First-principles data

Formula & System & Theory & Result \\
\hline
gaseous SnF2I⁺ & singlet, cation of: difluoroiodotin & ωB97X-D3(BJ) & center-to-ligand Sn-F separation 1.854 Å; Sn–I distance 2.515 Å; angle between two Sn–F bonds 107 deg; bond angle ∠(F–Sn–I) 126 deg \\
gaseous SnF3(NH2) & name: amidotrifluorotin & ωB97X-D3(BJ) & center-to-ligand Sn-F separation 1.896 Å; Sn–N distance 1.975 Å; narrowest F–Sn–F angle 105 deg; largest fluorine–tin–fluorine bond angle 109 deg; smallest fluorine–tin–nitrogen angle 112 deg; max. bond angle F-Sn-N 114 deg \\
gaseous SnF(dmamp)⁻ & doublet, rearranged, anion of: (1-dimethylamino-2-methyl-2-propoxo)fluorotin & ωB97X-D3(BJ) & Sn–F distance 2.042 Å; Sn–O distance 2.063 Å; Sn–N distance 4.572 Å \\
gaseous SnFBr & name: bromofluorotin & ωB97X-D3(BJ) & Sn–F distance 1.938 Å; Sn–Br distance 2.488 Å; bond angle ∠(Br–Sn–F) 97 deg \\
gaseous SnF3⁻ & singlet, anion of: tin trifluoride & ωB97X-D3(BJ) & center-to-ligand Sn-F separation 2.000 Å; angle between two Sn–F bonds 95 deg \\
gaseous SnFCl2⁺ & singlet, cation of: dichlorofluorotin & ωB97X-D3(BJ) & Sn–F distance 1.854 Å; center-to-ligand Sn-Cl separation 2.205 Å; angle between two Sn–Cl bonds 128 deg; bond angle ∠(Cl–Sn–F) 116 deg \\
gaseous SnF(NH2)2 & name: diamidofluorotin & ωB97X-D3(BJ) & Sn–F distance 1.939 Å; center-to-ligand Sn-N separation 2.034 Å; smallest fluorine–tin–nitrogen angle 101 deg; max. bond angle F-Sn-N 102 deg; angle between two Sn–N bonds 107 deg \\
gaseous SnF(NH2) & name: amidofluorotin & ωB97X-D3(BJ) & Sn–F distance 1.953 Å; Sn–N distance 1.998 Å; bond angle ∠(F–Sn–N) 92 deg \\
gaseous SnF2Cl2 & - & PBE0-D3(BJ) & interatomic distance between the central tin atom and the fluorine atom of the ligand 1.889 Å; interatomic distance between the central tin atom and the chlorine atom of the ligand 2.273 Å; IAO atomic charge at the Sn centre 1.77 e; net Bader charge on the Sn center 2.39 e \\
gaseous SnF2I⁻ & singlet, anion of: difluoroiodotin & ωB97X-D3(BJ) & center-to-ligand Sn-F separation 1.990 Å; Sn–I distance 2.832 Å; angle between two Sn–F bonds 94 deg; bond angle ∠(F–Sn–I) 96 deg \\